[vdW-DF2] SnGe (R3m), neutral Ge_i defect, supercell of 32 atoms, under tin-rich conditions (remark: doubtful: it includes the strain energy of another functional's geometry): defect formation enthalpy ΔHf = 2.84 eV
[HSE] SrCaRh2Ge2 (P4mm), Pb substituting for Ge (site 2 of 2), 12.5% Pb: density of states within about 0.4 eV of the Fermi energy = 0.428 states/eV per atom
[BEEF-vdW] A15 Nb3In, Hf_Nb defect, 1/24 substitution (remark: doubtful: the cells may differ in a second way, such as a distortion that only some of them made, so their differences needn't come from the stated change): density of states within about 0.4 eV of the Fermi energy = 1.239 states/eV per atom
[optB86b-vdW] NbNiSn (F-43m), (110) surface, 12.6 Å film: work function φ = 4.69 eV
[HSE12] GdCuGa3(100) surface (I4mm), t_film = 4.1 Å (remark: doubtful): density of states within about 0.2 eV of the Fermi energy = 0.229 states/eV per atom
[r²SCAN] Mg2Pd10Al3Ga (Amm2): average distance between Ga and its 12 nearest neighbours = 2.685 Å
[r²SCAN] Sr3WO6 (R-3), Te_W defect (site 1 of 2), 1/4 substitution: unit cell dimension a = 9.857 Å, unit-cell parameter c = 11.52 Å, mean dopant-site bond length (CN = 6) = 1.941 Å, volumetric strain based on volume per atom = 0.207 %
[PBEsol+D3(BJ)] AsTe2(10-11) surface (P-3m1), t_film = 15.0 Å (remark: doubtful): density of states within about 0.2 eV of the Fermi energy = 0.491 states/eV per atom
[rev-vdW-DF2] Zr2Rh3Si (R-3m): density of states within about 0.4 eV of the Fermi energy = 0.734 states/eV per atom
[GGA-PBEsol] BaCu2Al3 (Cmcm), Zn_Cu defect, 1/8 substitution: energy of substitution = 0.30 eV
[GGA-PBEsol] Ti2InN MAX phase(10-10) surface, t_film = 13.2 Å: γ_surf = 2.39 J/m^2
[HISS] Ag2SnTiS4 (Pmn21), (110) surface, 10.5 Å film (remark: doubtful: it includes the strain energy of another functional's geometry): γ_surf = 0.10 J/m^2